DFT results

When AuAsTe in C2/m is calculated with HSE06 hybrid DFT, the density of states within about 0.2 eV of the Fermi level is 0.246 states/eV per atom.
When a Mn_Ag center (site 1 of 2) in BeAg2SiSe4 in I-4 (25% Mn doping) is calculated with GGA-PBEsol, the net spin moment of the cell is 4.042 μB and the largest spin moment on one atom is 3.725 μB.
We ran GGA-PBEsol on BaYBi in I4/mmm and found that its volume is 36.1 Å³/atom.
When ScAl$_{2}$B$_{3}$N$_{6}$ in Cm is calculated with GGA-PBEsol, the bulk modulus is 222 GPa.
When the TaIr$_{3}$(0001) surface in R$\bar{3}$m (4.5 Å thick film) is calculated with HSE06 hybrid DFT, the density of states within about 0.2 eV of the Fermi level is 0.820 states/eV per atom.
When the Rb$_{2}$In$_{2}$As$_{2}$O(010) surface in C2/m (10.7 Å thick film) is calculated with GGA-PBEsol, the calculated band gap is 0.67 eV.
We ran DFT-LDA on the (110) surface of Sc2HfIr3 in P4/mmm (8.8 Å film) (remark: doubtful: it includes the strain energy of another functional's geometry) and found that its surface energy is 2.42 J/m2.
When a two-dimensional crystal of titanium(I) fluoride is calculated with MVS, the work function is 3.93 eV.
We ran vdW-DF3-opt2 on the (100) surface of V2PtNi8 in C2/m (12.4 Å film) (remark: doubtful: it includes the strain energy of another functional's geometry) and found that its surface energy is 3.11 J/m2.
We ran GGA-PBEsol on the V$_{3}$Mo(110) surface in Fm$\bar{3}$m (4.2 Å thick film) and found that its work function is 4.71 eV.
We ran r2SCAN+D3(BJ) on a neutral O vacancy (next to 1 Bi, 1 In and 1 Ru) in RuIn2BiO8 in Cmmm (24-atom cell) and found that its density of states within about 0.4 eV of the Fermi level is 0.180 states/eV per atom and its spin polarisation near the Fermi level is 37.48 %.
When Mg$_{2}$AgInSe$_{4}$ in Cm is calculated with GGA-PBEsol, the lowest optical phonon at the zone centre (negative if imaginary) is 21.44 cm⁻¹.
When the Ti$_{4}$CoSn(101) surface in P4/mcc (8.0 Å thick film) is calculated with GGA-PBEsol, the work function is 3.96 eV.
When Ba$_{2}$MgSeO$_{6}$ in Fm$\bar{3}$m is calculated with GGA-PBEsol, the lowest optical phonon at the zone centre (negative if imaginary) is 134.6 cm⁻¹.
We ran GGA-PBEsol on the (010) surface of MnFe2Co3 in Cmmm (6.0 Å film) and found that its density of states within about 0.2 eV of the Fermi level is 1.124 states/eV per atom, its spin polarisation near the Fermi level is -21.84 % and its largest spin moment on one atom is 2.780 μB.
When Mn substituting for Pd in L12 Pd3Sn in Pm-3m (1 in 24) is calculated with HSE06 hybrid DFT (remark: doubtful), the net spin moment of the cell is 5.011 μB.